First-principles data

GGA-PBE run on NiScY (Fmmm) finished: crystal density = 4.95 g/cc, signed distance to the hull of all other phases (positive above) = 103 meV per atom, E_coh = 4.60 eV per atom, DOS(E_F) = 1.57 per eV per atom